| compound | symmetry | method | shear modulus [GPa] | Young's modulus [GPa] |
|---|---|---|---|---|
| Li2HfO3 | C2/c | r2SCAN | 69 | 173 |
| Ga5As3S3 | #25 | r2SCAN+rVV10 | 31 | 77 |
| CuRhCa | #62 | r2SCAN | 28 | 75 |
| Nb3Fe2CuO12 | #2 | r2SCAN+U | 46 | 120 |